DFT results

## KTlLiRhF6 (space group F-43m)
HSE06 results
volume per atom: 13.9 Å3/atom

## yttrium scandium indium nitride (Y$_3$Sc$_3$In$_2$N$_8$) (space group P2/m), neutral point defect $\mathrm{V_{N}}$ (next to 1 In, 2 Sc and 3 Y), 32-atom cell, μ$_i$ = μ$_i$(pure element)
r2SCAN+rVV10 results
E$_{form}$: 3.75 eV

## Zr$_2$Sn intermetallic (space group P6$_3$/mmc), (10$\bar{1}$0) surface, film 8.7 angstroms in thickness
MS-B86bl results
vacuum work function: 3.80 eV

## CuGe$_2$As$_3$ (space group Cm), point defect $\mathrm{Se_{As}}$ (next to 2 Cu and 2 Ge), 1 in every 15 substituted
LDA results
substitution energy: 0.00 eV

## CoNi3 (space group R-3m), (11-20) surface, 3.7 Å film
r²SCAN results
magnetic moment per atom: 1.10 μ_B/atom

## hafnium vanadium germanide (HfVGe) (space group P4/nmm), (100) surface, film 14.6 angstroms in thickness
PET-MAD-S 1.6 (machine-learned potential) results
specific surface energy: 2.50 J/m^2

## Zr$_2$InAl intermetallic (space group I4/mmm)
HSE06 results
theoretical electronic band gap: 0.00 eV

## Ti$_2$Ru intermetallic (space group I4/mmm), point defect $\mathrm{Mo_{Ti}}$, 1 in every 18 substituted
r2SCAN+SOC results
density of states within about 0.4 eV of the Fermi energy: 0.838 states/eV per atom

## ScTaAu$_8$ intermetallic (space group P4/m)
HISS+SOC results
density of states within about 0.4 eV of the Fermi energy: 0.240 states/eV per atom
mixing energy relative to TaAu$_4$ and ScAu$_4$ in the I4/m structure: -33.12 meV per atom

## TaWS3Te (space group Cm), sheet, 2 layers
optB88-vdW results
cleaving energy: 0.47 J/m^2

## Fe3Pt5Co2 (space group P2/m)
EAM (force field) results
incompressibility: 222 GPa

## Sc5Ir6Sn (space group C2/m), Nb substituting for Sc (site 2 of 3), 1 in 10
MACE-MPA-0 (machine-learned potential) results
substitution energy: 1.61 eV